First-principles data

Q: What does DFT (PBEsol) give for K2IrO4 [C2/m]?
A: The mean density of states in a window of roughly ±0.2 eV centred on E_F is 0.560 states/eV per atom, the spin polarisation near the Fermi level is 91.40 %, the Hill shear modulus is 32.76 GPa, the Young's modulus (Voigt–Reuss–Hill average) is 83.52 GPa, the largest on-site spin moment is 0.365 μB and the polycrystalline Poisson's ratio ν (Hill average) is 0.275.

Q: What does r2SCAN meta-GGA give for Zr2VFe3 [P63/mmc] (remark: doubtful)?
A: The mean density of states in a window of roughly ±0.4 eV centred on E_F is 0.815 states/eV per atom, the spin polarisation near the Fermi level is 14.80 % and the largest on-site spin moment is 2.443 μB.

Q: What does r2SCAN+D4 give for Bi substituting for Cd (site 5 of 6) in MgCd6Se3Te4 [R3m] (1 in 18)?
A: The substitution energy E_sub is 1.9 eV.

Task: estimate the DFT (PBEsol) result for Zr2CoS4 [Cm].
Answer: mean density of states in a window of roughly ±0.4 eV centred on E_F 0.454 states/eV per atom, spin polarisation near the Fermi level -27.61 % and largest on-site spin moment 0.563 μB

Q: What does DFT (PBEsol) give for a thin film exposing the (001) face of NiCu3 (~13 Å thick ({10-10} of the parent hexagonal lattice))?
A: The lattice parameter a is 4.101 Å, the b is 5.009 Å, the average nearest-neighbor distance ⟨d_NN⟩ is 2.459 Å and the thickness between the outermost atoms is 11.26 Å.

Task: estimate the DFT-LDA result for CaPtZnAl2 (100) [I4mm] (film thickness 12.4 Å).
Answer: mean density of states in a window of roughly ±0.2 eV centred on E_F 0.573 states/eV per atom

Q: What does DFT (PBEsol) give for Y3GeC (100) [Cmcm] (film thickness 7.4 Å) (remark: doubtful: the cells may differ in a second way, such as a distortion that only some of them made, so their differences needn't come from the stated change)?
A: The work function φ is 2.7 eV.

Q: What does r2SCAN+SOC give for Si substituting for As in LaAuAs [P63/mmc] (1 in 8)?
A: The mean density of states in a window of roughly ±0.4 eV centred on E_F is 0.584 states/eV per atom.

Task: estimate the SevenNet-l3i5 (machine-learned potential) result for CuAgSi4P6 [Cm].
Answer: transverse sound velocity v_t of the polycrystalline aggregate 3.003 km s⁻¹ and elastic Debye temperature θ_D 378.2 K

Q: What does HSE06 hybrid DFT give for In7GaAs6Sb2 [Pm]?
A: The calculated width of the largest electronic gap close to E_F is 0.252 eV and the calculated energy gap between occupied and unoccupied states is 0.252 eV.

Task: estimate the DFT (PBEsol) result for CoPS (110) [P21/c] (film thickness 11.3 Å).
Answer: surface energy γ 1.9 J/m2

Task: estimate the PET-MAD-S 1.6 (machine-learned potential) result for PdCu2Al [F-43m].
Answer: formation enthalpy -0.4 eV/atom

Q: What does optB86b-vdW give for Ba2RhNi2 [R-3m] (remark: doubtful: it includes the strain energy of another functional's geometry)?
A: The formation enthalpy is -0.1 eV/atom.

Q: What does WC give for the (010) surface of Pd4Au3Sn2 [C2/m] (4.1 Å film)?
A: The work function φ is 4.9 eV.

Task: estimate the OFR2 result for NbMnRuGa [F-43m].
Answer: magnetic moment per atom 0.2 Bohr magnetons per atom

Q: What does DFT (PBEsol) give for a neutral Si vacancy in Ba5InSi2 [I4/mcm] (32-atom cell, from the pure elements)?
A: The E_form is 1.4 eV.

Q: What does OFR2 give for a neutral Ca-on-La antisite in CaLaTi2O6 [R32] (40-atom cell)?
A: The mean density of states in a window of roughly ±0.4 eV centred on E_F is 0.255 states/eV per atom.

Q: What does DFT (PBEsol) give for Ti5Sb [Cmmm]?
A: The average volume per atom is 17 A^3/atom.

Q: What does HSE06 hybrid DFT give for Cu5Ge (100) [Cmmm] (film thickness 7.3 Å)?
A: The work function φ is 4.5 eV.

Q: What does DFT (PBEsol) give for Ti6V6Mn2Cu [Fmmm]?
A: The average volume per atom is 14 A^3/atom.

Q: What does AM05 give for a Sb_{Mg} center in MgO2 [Pa-3] (substituted fraction x = 1/16)?
A: The cell spin magnetic moment is 0.999 μB and the largest on-site spin moment is 0.065 μB.

Q: What does r2SCAN+rVV10 give for the (100) surface of Sr2Pd4P3 [I-4m2] (6.3 Å film)?
A: The calculated band gap E_g is 0.0 eV.

Q: What does r2SCAN+D3(BJ) give for an Au_{Ta} center (14-fold site) in Ta2Se [P4/nmm] (substituted fraction x = 1/16)?
A: The mean density of states in a window of roughly ±0.4 eV centred on E_F is 0.567 states/eV per atom.

Task: estimate the r2SCAN+SOC result for CaRhN (110) [P4/mmm] (film thickness 12.6 Å) (remark: doubtful).
Answer: work function φ 3.5 eV